Calculated properties

At the DFT-PBEsol level, Ca₂Mg₂OF₆ (Pmmn) shows a mean distance from Ca to its 7 nearest neighbours of 2.291 Å.